Calculated properties

When Rb₅S₃F (P4/ncc, No. 130) is calculated with r2SCAN+rVV10, the density is 3.36 g/cm³ and the cohesive energy is 3.13 eV/atom.